CaCu (Pnma): theory against experiment

Density
- calculated, r2SCAN: 3.65 g/cm³
- calculated, r²SCAN+rVV10: 3.71 g/cm³
- experiment: 3.52 g/cm³ (α, X-ray diffraction)